Calculated properties

[ωB97M-V/SMD//B3LYP-D4] first intermediate in the aqueous cleavage of the Zr-O bond of ZrF3-OSi(OH)3 (a cluster model of a silicate of Zr) by HF2⁻, 3 further explicit waters, etchant at 1 mol/L, a path on which the metal first binds the new group; at this point: with the bond whole and a new group other than water on the metal: Zr-O Wiberg bond order (bond to the leaving group) = 0.70, intrinsic atomic orbital charge on the central Zr = 1.85 e, intrinsic atomic orbital charge on the leaving O = -0.98 e
[ωB97M-V/SMD//B3LYP-D4] TS1 for Zr–O cleavage by H3PO4 in the ZrO2 cluster model Zr(OH)2F-OZr(OH)3 in aqueous solution, 3 further explicit waters, etchant at 1 mol/L, a path on which the metal first binds the new group; at this point: Zr-O forms: Zr-O Wiberg bond order (bond to the leaving group) = 0.86, intrinsic atomic orbital charge on the central Zr = 1.81 e, intrinsic atomic orbital charge on the leaving O = -0.81 e, Zr-O Wiberg bond order (forming bond) = 0.07
[ωB97M-V/SMD//B3LYP-D4] the transition state in the aqueous cleavage of the Zr-O bond of ZrF3-OSi(OH)3 (a cluster model of a silicate of Zr) by OH⁻, 3 further explicit waters, etchant at 1 mol/L, hydrolysis; at this point: Zr-O breaks: Zr-O Wiberg bond order (bond to the leaving group) = 0.05, intrinsic atomic orbital charge on the central Zr = 1.87 e, intrinsic atomic orbital charge on the leaving O = -0.93 e